formula & space group & method & volume [A^3/atom] \\
\hline
BiMg$_2$GaTe$_2$ & P6$_3$/mmc & optB86b-vdW & 32.4 \\